SG4 run on Sc4Rh2PtGa (R-3m), neutral Sc vacancy (14-fold site), 32-atom cell, from the pure elements (remark: doubtful: it includes the strain energy of another functional's geometry) finished: formation enthalpy = 2.0 eV
HSE run on AgCu₄AuSn₂ (Amm2), neutral antisite Cu on the Au sublattice, supercell size: 32 atoms, reference: pure elements (remark: doubtful: it includes the strain energy of another functional's geometry) finished: formation enthalpy = 0.1 eV
r²SCAN run on KAuS₃ (C2/c), neutral S monovacancy (4-fold site), supercell size: 30 atoms, reference: pure elements finished: formation enthalpy = 0.5 eV
r²SCAN run on Sc₃In₃Ga₂N₈ (Cm), neutral Ga monovacancy (5-fold site), supercell size: 48 atoms, reference: pure elements finished: formation enthalpy = 4.4 eV
r²SCAN run on Y2IrNi3 (R-3m), neutral Ir vacancy, 24-atom cell, from the pure elements finished: formation enthalpy = 3.2 eV
GGA-PBEsol run on HfIrRhSn (I4̄m2), neutral Sn monovacancy, supercell size: 32 atoms, reference: pure elements finished: formation enthalpy = 1.8 eV
PET-OMAD-S+D3(BJ) (machine-learned potential) run on In₂Ga₂PSb₃ (P3m1), neutral antisite In on the Sb sublattice (site 3 of 3), supercell size: 32 atoms, reference: pure elements finished: formation enthalpy = 1.4 eV
HSE run on PdCu₄Sb (F4̄3m), neutral antisite Pd on the Sb sublattice, supercell size: 24 atoms, reference: pure elements (remark: doubtful: it includes the strain energy of another functional's geometry) finished: formation enthalpy = 0.1 eV
DFT-LDA run on BaRu₂BP (I4mm), neutral interstitial O, supercell size: 25 atoms, reference: pure elements (remark: doubtful: it includes the strain energy of another functional's geometry) finished: formation enthalpy = -4.1 eV
r²SCAN+SOC run on Ta4SnC2As (P-6m2), neutral Ta interstitial, 32-atom cell, from the pure elements finished: formation enthalpy = 5.2 eV
GGA-PBEsol run on In₄Ga₂PAs₅ (Pmm2), neutral As monovacancy (site 4 of 5), supercell size: 24 atoms, reference: pure elements finished: formation enthalpy = 2.0 eV
r²SCAN run on Ti₃Si (Pm3̄n), neutral Si monovacancy, supercell size: 32 atoms, chemical potential limit: Si-rich finished: formation enthalpy = 4.5 eV